DFT results

* SnGe$_3$C$_2$ (P3m1), neutral vacancy on the Ge sublattice (site 1 of 3), 24-atom cell: r2SCAN meta-GGA greatest distance moved by any host atom 0.417 Å
* chalcopyrite-type ZnGeP$_2$, Ag substitutional on Zn, 1 in 10: MACE-MPA-0 (machine-learned potential) substitutional energy 0.9 eV
* Li12Nb4PO13 (P1): r2SCAN meta-GGA (remark: doubtful) maximum site-projected spin moment 0.158 μ_B
* Sr$_2$CdO$_3$ (Immm), neutral Cd-on-Sr antisite defect, 30-atom cell, from the pure elements: r²SCAN+D4 defect formation energy 3.5 eV
* CsHgBrCl$_2$ (P2$_1$/m): r2SCAN meta-GGA ΔH$_f$ -1.4 eV per atom
* La$_3$Y$_3$ScSe$_8$ (R$\bar{3}$m), neutral Y-on-La antisite defect, 30-atom cell, from the pure elements: GGA-PBEsol defect formation energy 0.3 eV
* MgLa2Pt3Sn4 (C222): HSE06 hybrid DFT density of electronic states g(E) within roughly 0.4 eV on either side of the Fermi level 0.313 states/eV per atom
* WMoAl2 (P4mm): DFT-LDA (remark: doubtful: it includes the strain energy of another functional's geometry) ΔH$_f$ -0.2 eV per atom